Calculated properties

A pair made of a Hf dopant on a Zr site and a Mg dopant on a Zr site (HfZr–MgZr) in monoclinic ZrO<sub>2</sub> (charge -1, spin 1/2, about C1 symmetry, nucleus: Zr with 7 O at 2.03 to 2.25 Å, 2.2 Å from the atom with the most spin) was studied in PBEsol on HSE06 geometries (remark: this charge is never the stable one; the isotropic part lacks core polarization), where its axial ⁹¹Zr hyperfine coupling b (A∥ = a + 2b) equals 0.44 MHz.
A P dopant on an O site (PO) in m-HfO<sub>2</sub> (threefold O site, charge +1, P relaxed off the site, like an interstitial beside a vacancy) was studied in DFT (r2SCAN), where its distance from P to O (the 2nd nearest O among the neighbors of P and of its starting site) equals 2.57 Å, its stretching force constant between P and O (the 2nd nearest O among the neighbors of P and of its starting site) equals 1.2 eV/Å², its distance from P to O (the 3rd nearest O among the neighbors of P and of its starting site) equals 3.07 Å, its stretching force constant between P and O (the 3rd nearest O among the neighbors of P and of its starting site) equals 1.5 eV/Å², its distance from P to O (the 4th nearest O among the neighbors of P and of its starting site) equals 3.22 Å and its stretching force constant between P and O (the 4th nearest O among the neighbors of P and of its starting site) equals 0.6 eV/Å².
Within RPBE on r2SCAN geometries, a Zn dopant on a Ti site (ZnTi) in TiSi (space group Pnma) (remark: not checked against measurements) is found to have a solution energy (against bulk Zn and bulk Ti) of 3.06 eV.
A surface Si atom (bonded to 3 O, and to O of the adsorbate; 1.9 Å below the adsorbate-free surface's top heavy atom) beside reacted CF3COOH (inserted into a surface Si-N bond) on amorphous Si<sub>2</sub>N<sub>2</sub>O with surface densities of 1.7 NH<sub>2</sub>, 3.4 OH and 3.4 NH per nm² (coverage 0.85 per nm²) was studied in r2SCAN on r2SCAN+rVV10 geometries (remark: one small patch, and a learned potential made the glass; the surface is metastable, as it has a lower form; other products may be lower), where its Bader charge of Si (ground state) equals 3.21 e and its Bader charge of Si (with the core hole, counting its charge) equals 3.44 e.
The reaction Fe* + 3 F* + CH4(g) → Fe vacancy + FeF2(CH3)(g) + HF(g) at a top Fe atom (originally bonded to 5 F) on FeF3(01-12) at its fivefold site (1.33 nm² cell) was studied in RPBE//r2SCAN+rVV10 (remark: r2SCAN+rVV10 missed its lab check on which materials etch), where its overall reaction energy per atom removed equals 3.44 eV.
the AlHF<sub>2</sub> adsorbate on Pt(111) was studied in rev-vdW-DF2, where its shortest bond from adsorbate Al to surface Pt equals 2.56 Å, its Al-F bond length within the adsorbate equals 1.71 Å and its Al-H bond length within the adsorbate equals 1.59 Å.
the aqueous cleavage of the Ge-Si bond of Ge(OH)2-Si on an edge of a ten-atom cage cut from silicon and capped with H, as on a (100) face, with Si elsewhere (a cluster model of SiGe) by HF2⁻ (3 further explicit waters, etchant at 1 mol/L, associative path) was studied in ωB97M-V/C-PCM//B3LYP-D4 (remark: this method missed its lab check), where its Gibbs energy of the reactant complex relative to the separated reactants (25 °C) equals 13.4 kJ/mol, its Gibbs energy of the first transition state relative to the separated reactants (Ge-F forms, 25 °C) equals 46.3 kJ/mol, its Gibbs energy of the first intermediate relative to the separated reactants (adduct, 25 °C) equals 31.4 kJ/mol, its Gibbs energy of the second transition state relative to the separated reactants (Ge-Si breaks, 25 °C) equals 97.1 kJ/mol, its Gibbs energy of the second intermediate relative to the separated reactants (with the bond broken and a new group on the center, 25 °C) equals 94.5 kJ/mol and its Gibbs energy of the third transition state relative to the separated reactants (3 H transfers, 25 °C) equals 119.3 kJ/mol.
gaseous GeMe2(vinyl) (name: dimethyl(vinyl)germanium) was studied in G0W0@ωB97X-D3(BJ)//ωB97X-D3(BJ) (remark: not checked against measurements), where its binding energy of occupied level 7 (counted from the highest, with levels of like energy grouped) equals 14.0 eV, its binding energy of occupied level 8 (counted from the highest, with levels of like energy grouped) equals 14.4 eV, its binding energy of occupied level 9 (counted from the highest, with levels of like energy grouped) equals 15.1 eV, its binding energy of occupied level 10 (counted from the highest, with levels of like energy grouped) equals 16.1 eV, its binding energy of occupied level 11 (counted from the highest, with levels of like energy grouped) equals 16.5 eV and its binding energy of occupied level 12 (counted from the highest, with levels of like energy grouped) equals 19.0 eV.
Within rev-vdW-DF2, the reaction Ru(cod)(CO)3* → Ru(cod)(CO)2* + CO* on Ru(0001) precovered with 7.5 NH per nm² (1.59 nm² cell, cod: 1,5-cyclooctadiene) (remark: the layer has a lower arrangement that the search missed) is found to have a Ru-C distance in the transition state (breaking bond) of 2.91 Å, a magnitude of the transition state's imaginary frequency (rigid slab) of 58 cm-1, a net Bader charge on the adsorbate in the transition state of -1.45 e and a zero-point correction to the forward barrier of -0.01 eV.
A pair made of a Fe dopant on a Ga site and a Mg dopant on a Ga site (FeGa–MgGa) in monoclinic Ga<sub>2</sub>O<sub>3</sub> (charge +1, spin 3/2, on the Ga site with 6 O at a mean 2.00 Å and the Ga site with 6 O at a mean 2.00 Å, about C1 symmetry, nucleus: Ga with 6 O at 1.92 to 2.12 Å, 3.09 Å from the atom with the most spin) was studied in r2SCAN on HSE06 geometries (remark: the ground state is unsure), where its quadrupole coupling eQVzz/h of ⁶⁹Ga equals 17.0 MHz and its net spin on the atom (in its Voronoi cell) equals 0.003 electrons.
an extra Rh in BPSG doped at 3 B and 2 P per 14 Si (charge 0, mean over cells) was studied in DFT (r2SCAN) (remark: the glass is a bond-switching model), where its Bader charge of Rh (at the start of migration) equals 0.31 e, its net spin moment (at the start of migration) equals 1 μB, its distance from Rh to its nearest atom (at the start of migration) equals 1.95 Å and its strain energy of the glass (at the start of migration) equals 5.21 eV.
Within LAK with a full core hole on r2SCAN geometries, an O atom (neighbours Ga at 1.81 Å (which has 4 O), Zn at 1.88 Å (4 O), In at 2.15 Å (5 O); 3.6 Å from the defect) at an O vacancy (charge 0; the missing O was bonded to 2 In and 1 Ga; nearest metals In at 1.7 Å, Ga at 1.8 Å, In at 2.6 Å, Zn at 3.7 Å and Ga at 3.8 Å) in amorphous indium gallium zinc oxide with an atomic ratio of In:Ga:Zn = 10:1:1 (1 eV broadening, energy scale calibrated to ZnO's measured peak) (remark: not checked against measurements; a learned potential made the glass) is found to have a peak cross-section of the O K-edge absorption (1st of 2 peaks) of 1.13 Mb and a peak cross-section of the O K-edge absorption (2nd of 2 peaks) of 0.70 Mb.
Ti<sub>60</sub>Al<sub>15</sub>O<sub>25</sub> in the amorphous state (melt-quenched) was studied in r2SCAN on PBEsol geometries (remark: a learned potential made the glass), where its density of states at the Fermi level equals 0.69 states/(eV atom).
Y interstitial in a-Si<sub>2</sub>N<sub>2</sub>O (charge +1, Fermi level at mid-gap, mean over cells' lowest sites) was studied in DD-PBE0 on r2SCAN geometries (remark: not checked against measurements; a learned potential made the glass; the guest binds to a flaw of the glass in some cells; the glass settled further in some cells), where its solution energy (against a free Y atom) equals -6.67 eV.
Within r2SCAN on r2SCAN+rVV10 geometries, intact adsorbed Hf(NMe2)4 on Si<sub>0.5</sub>Ge<sub>0.5</sub>(100) with all dimers as OH–Si–Ge–H, alternating in orientation along the row (coverage 0.82 per nm²) (remark: one random arrangement of the alloy; at best metastable, as a reacted form is lower) is found to have a shift of the vacuum level by the adsorbate (relative to the adsorbate-free surface) of -0.45 eV.
TS3 for Zr-O bond rupture in the ZrO<sub>2</sub> model cluster Zr(OH)<sub>2</sub>F-OZr(OH)<sub>3</sub> by H<sub>2</sub>O<sub>2</sub> in water, with the O-O bond of H<sub>2</sub>O<sub>2</sub> unbroken (3 further explicit waters, etchant at 1 mol/L, a path on which the metal first binds the new group; at this point: H transfer) was studied in ωB97M-V/SMD//B3LYP-D4, where its Zr-O Wiberg bond order (bond to the leaving group) equals 0.87, its intrinsic atomic orbital charge on the central Zr equals 1.69 e and its intrinsic atomic orbital charge on the leaving O equals -0.82 e.
the aqueous Ge–H oxidation reaction between CH3C(O)OOH and the Ge(GeH<sub>3</sub>)F<sub>2</sub>-H cluster model of Ge (3 further explicit waters, etchant at 1 mol/L, multistep oxidation) was studied in PBE0-D3(BJ)/SMD//B3LYP-D4 (remark: this method missed its lab check), where its Gibbs energy of the reactant complex relative to the separated reactants (25 °C) equals 26.5 kJ/mol, its Gibbs energy of the intermediate relative to the separated reactants (adduct, 25 °C) equals 41.2 kJ/mol, its Gibbs energy of the second transition state relative to the separated reactants (H-O forms, Ge-H breaks, O-O breaks and H transfer, 25 °C) equals 105.7 kJ/mol and its Gibbs energy of the product complex relative to the separated reactants (25 °C) equals -366.8 kJ/mol.
Within HSE06 ΔSCF, a Hf atom (bonded to 5 O at 1.97 to 2.16 Å; 2.1 Å from the defect's centre; 3.2 Å into the amorphous HfO2 from the SiO2/HfO2 interface nearest the channel's upper face) at an O vacancy (charge 0; 2.9 Å into the amorphous HfO2 from the SiO2/HfO2 interface nearest the channel's upper face) in a stack of HfO<sub>2</sub> on SiO<sub>2</sub>/Si(110) (remark: atoms' shifts narrowly missed their lab check; one small model of the interface; a final state kept from drawing electrons into an empty level; the frozen core made Hf's shifts 21% too large in test molecules) is found to have a core-level Hf 4f binding-energy shift (relative to the mean line inside the amorphous HfO2 without the defect) of -0.59 eV.
An F atom (bonded to C, and to Al of the surface; F-C 1.43 Å, F-surface Al 1.97 Å) of intact adsorbed hexafluoroacetylacetone (enol) on pristine AlN (10-10) facet (coverage 1.08 per nm²) was studied in r2SCAN ΔSCF on r2SCAN+rVV10 geometries (remark: not checked against measurements; at best metastable, as a reacted form is lower), where its core-level F 1s binding-energy shift (relative to F bonded to C in gaseous Hhfac, a mean over 3 such atoms) equals -0.59 eV, its initial-state part of the F 1s shift (relative to F bonded to C in gaseous Hhfac, a mean over 3 such atoms) equals 1.27 eV and its final-state (screening) part of the F 1s shift (relative to F bonded to C in gaseous Hhfac, a mean over 3 such atoms) equals -1.86 eV.
Within r2SCAN ΔSCF on r2SCAN+rVV10 geometries, a C atom (in a molecule with no bond to the surface; bonded to 3 C and Pt) of intact adsorbed Pt(MeCp)Me3 on (0001)-oriented α-Al<sub>2</sub>O<sub>3</sub> with its surface hydroxylated to 15.3 bridging OH per nm² (coverage 0.73 per nm²) (remark: not checked against measurements) is found to have a core-level C 1s binding-energy shift (relative to C bonded to 3 C and Pt in gaseous Pt(MeCp)Me3) of -0.83 eV, an initial-state part of the C 1s shift (relative to C bonded to 3 C and Pt in gaseous Pt(MeCp)Me3) of -0.12 eV and a final-state (screening) part of the C 1s shift (relative to C bonded to 3 C and Pt in gaseous Pt(MeCp)Me3) of -0.71 eV.
(CH3)2NNH2 on Me-amd-precovered Rh(111) (2.5 Me-amd/nm²) (1.57 nm² cell, Me-amd: N,N'-dimethylacetamidinate) was studied in optB88-vdW//rev-vdW-DF2 (remark: the same calculation in rev-vdW-DF2 missed its lab check on clean surfaces; the clean surface's cell may differ in width), where its change in adsorption energy from the clean surface (positive if weaker) equals 0.61 eV.
Within PBE0-D3(BJ)//ωB97X-D3(BJ), the reactant complex of the gas-phase oxygen transfer Cu(hfac) + N2O → CuO(hfac) + N2 (singlet; hfac: hexafluoroacetylacetonate) (remark: not checked against measurements) is found to have an enthalpy at 298 K relative to the separated reactants of -77.1 kJ/mol.
the first transition state of Hf-O bond breaking in the aqueous etching of HfO<sub>2</sub> by HF (modeled with the Hf(OH)<sub>3</sub>-OHf(OH)<sub>3</sub> cluster) (1 further explicit water, etchant at 1 mol/L, a path on which the metal first binds the new group; at this point: Hf-F forms and H transfer) was studied in B3LYP-D4/C-PCM, where its Hf-O distance (bond to the leaving group) equals 1.971 Å, its magnitude of the imaginary frequency equals 58 cm-1, its Hf-F distance (forming bond) equals 3.139 Å and its angle between the forming bond and the bond to the leaving group equals 80 degrees.
Within PW6B95-D3(BJ)//ωB97X-D3(BJ) (ωB97X-V for some structures), the gas-phase formation of Mo(SiHCl<sub>2</sub>)I<sub>3</sub> and HI from MoI<sub>4</sub> and SiH<sub>2</sub>Cl<sub>2</sub> by silylation (remark: not checked against measurements) is found to have an activation enthalpy at 298 K (from separated reactants, triplet path) of 102.2 kJ/mol.
the reaction WOCl4* → WOCl3* + Cl* on Si-terminated tetragonal WSi2(112) precovered with 12.1 O per nm² (1.24 nm² cell) was studied in rev-vdW-DF2 (remark: this method missed its lab check on clean surfaces' barriers; the surface itself rearranges; it may split as it lands; the barrier may be far too high, as the path may not begin at the reactant's lowest pose; the layer rearranges into a higher form than its reference, and a lower one may exist; may include a further rebuilding of the surface; a lower path, on which other bonds change too, may exist), where its activation barrier from the adsorbed reactant equals 1.54 eV.
Within LAK on r2SCAN geometries, an O atom (bonded to 3 Ga; 2.72 Å from the defect) at an O vacancy holding one H (charge -1; as H on metal; the missing O was bonded to 3 Ga; nearest metals Ga at 1.6 Å, Ga at 1.7 Å, Ga at 2.1 Å, Ga at 3.2 Å and Ga at 3.6 Å) in amorphous Ga-Zn mixed oxide with a molar Ga-to-Zn ratio of 5:1 (remark: such values missed their lab check; a learned potential made the glass; metals trap two of the electrons) is found to have a quadrupole coupling C_Q of ¹⁷O of 4.45 MHz.
Migration of the Rh interstitial in TaN (space group P-6m2) was studied in DFT (r2SCAN), where its Bader charge of Rh (at the transition state) equals -0.67 e, its magnetic moment of Rh (at the transition state) equals 0 μB, its relaxation volume (at the transition state) equals 23.8 Å³, its shortest Rh-N distance (at the transition state) equals 1.98 Å and its shortest Rh-Ta distance (at the transition state) equals 2.20 Å.
The etch step (*O)3Si(OCH3) + HF(g) + HF(g) → (*O)2SiF(OCH3) + *OH + HF(g) (HF breaking the Si-O back bond, with a second HF as the proton's relay) on α-cristobalite SiO<sub>2</sub>(101) surface with 4.9 OCH<sub>3</sub> groups per nm² (1.63 nm² cell) was studied in HSE06-D3(BJ)//r2SCAN+rVV10 with a CCSD(T) cluster correction (remark: r2SCAN+rVV10 missed its lab check on barriers), where its activation barrier (from the adsorbed state) equals 1.41 eV, its transition-state energy (relative to the separated reactants) equals 0.59 eV and its reverse barrier (from the adsorbed products) equals 0.43 eV.
FE HfO<sub>2</sub>(111) (Pca2_1) between (111)-oriented palladium plates with no voltage across them (6 cation planes thick, fcc Pd strained to fit the film, abrupt single-domain model, polarization counted from cubic fluorite, at the interface that the polarization points toward) was studied in r2SCAN+rVV10 (remark: not checked against measurements), where its areal density of contacts from the film's O to the electrode's Pd equals 6.7 per nm², its shortest length of contacts from the film's O to the electrode's Pd equals 2.07 Å, its mean length of contacts from the film's O to the electrode's Pd equals 2.13 Å, its areal density of contacts from the film's Hf to the electrode's Pd equals 31.2 per nm², its shortest length of contacts from the film's Hf to the electrode's Pd equals 2.85 Å and its mean length of contacts from the film's Hf to the electrode's Pd equals 3.31 Å.
Within r2SCAN on r2SCAN+rVV10 geometries, a polar o-phase (Pca21) Hf<sub>0.5</sub>Zr<sub>0.5</sub>O<sub>2</sub> (001) film with 6 layers of metal ions and vacuum on both sides (polar axis c, Hf and Zr in alternate planes, 1×2 cell, with 2 × (OH⁻ added on the positive face and H⁺ added on the negative face), doped with 2 In for Hf and 1 O vacancy per 53 Å² cell, dopants in the outermost cation layer at the polarization's negative face) (remark: not checked against measurements; includes a lasting rearrangement of the host) is found to have a solution energy (taking up bixbyite In2O3 and giving off monoclinic HfO2) of -0.187 eV per In.
Within DFT (r2SCAN), RuSi (space group Pm-3m) (under a constant hydrostatic tension of 2 GPa, in shear on (110) along [001], other stresses relaxed, stress and strain counted from the hydrostatic state) is found to have a lowest phonon frequency (over a small supercell's wavevectors without the translations, negative if imaginary, at 7% shear strain) of 3.30 THz and a lowest phonon frequency (over a small supercell's wavevectors without the translations, negative if imaginary, at 10.5% shear strain) of 1.58 THz.
N on O's site in HfZrO4 (space group Pc) (on the O site with 2 Hf + 1 Zr neighbours at a mean 2.11 Å, net spin 0 μB at charge +1 and 1 μB at charge 0) was studied in hybrid DFT (HSE06) (remark: a lower electronic state was found; one charge is never the lowest (negative U); one vibration describes it poorly; from an extrapolated curve; such values missed their lab check), where its Huang Rhys factor (charge 0, from the geometry of charge +1) equals 110.